First-principles data

wurtzite BeTe, +0.75% [11-20] uniaxial strain | GGA-PBEsol | average strain perpendicular to the loading direction: -0.150 %
Co2LaCaO6 in Fm-3m | PBE+U | total magnetic moment per atom: 0.40 μB/atom
FeAuOTe in Cmme | GGA-PBEsol | DOS within ~0.4 eV of EF: 0.753 states/eV per atom | largest local magnetic moment (spin contribution): 3.352 μ_B
ordered Sn0.5Ge0.5O2 in Pmn21, (010) biaxial strain, ε = +1% | vdW-DF-cx (remark: doubtful: the gap is so narrow that the bands may be inverted) | conduction-band effective mass: 0.14 m_e
ordered MgSe0.5Te0.5 in R3m | PET-OMat-S (machine-learned potential) | lowest q = 0 optical phonon frequency ν_opt (minus sign if imaginary): 43.95 cm⁻¹
Mn3FeAg2O8 in Pmc21 | PBE+U | largest local magnetic moment (spin contribution): 4.270 μ_B
InBiO3 in Pnma, (001) plane strained biaxially by +3%, remaining dimensions unchanged | GGA-PBE | elastic strain energy: 20.20 meV per atom | average in-plane stress (σxx + σyy)/2 (tensile > 0): 7.328 GPa
In7P6As in Imm2 | PET-OMat-S (machine-learned potential) | isotropic shear modulus μ (Hill approximation): 30.40 GPa | Hill Young's modulus EH: 77.32 GPa
AgLi3H8N4 in I-4, -1.5% biaxial strain in the (001) plane | HSE06@PBE | calculated Eg: 3.24 eV
AlTa5SiC3 in R3m | AM05 | DOS within ~0.2 eV of EF: 0.345 states/eV per atom
PbHg2P2 in P-4m2, under 3 GPa pressure | LAK | calculated Eg: 0.00 eV
GaSc2N3 in I4/mmm | r2SCAN meta-GGA | calculated lowest direct bandgap: 0.903 eV